{"formula": "hexagonal LiBa2AgP2", "sg": "P-6m2, #187", "xc": "HSE", "volume [Å³ per atom]": 26}